Simulation summary

With PET-OMat-S (machine-learned potential), we obtain for Fe2 Ni4 Pd1 Pt1 (space group Pmmm, orthorhombic) a bulk modulus B of 160 GPa. With PBE, we obtain for ordered Ga$_{0.5}$In$_{1.5}$O$_3$ (space group R$\bar{3}$, rhombohedral) a bulk modulus B of 123 GPa. Calculations on antiperovskite Ca3SnO (space group Pm-3m) with optB86b-vdW yield a bulk modulus B of 60 GPa. With r2SCAN, we obtain for Pd3 Ru1 (space group Pm$\bar{3}$m, cubic) a bulk modulus B of 221 GPa. With PBE, we obtain for MgSnSi2O7 (space group C2) a bulk modulus B of 148 GPa. With MACE-MPA-0+D3(BJ) (machine-learned potential), we obtain for Al1 B1 N2 (space group P3m1, trigonal) a bulk modulus B of 232 GPa. With PBE+D3(BJ), we obtain for 4H-tin diselenide a bulk modulus B of 34 GPa. Calculations on Cd1 S3 Se3 Zn5 (space group Cm, monoclinic) with Stillinger-Weber (force field) yield a bulk modulus B of 80 GPa.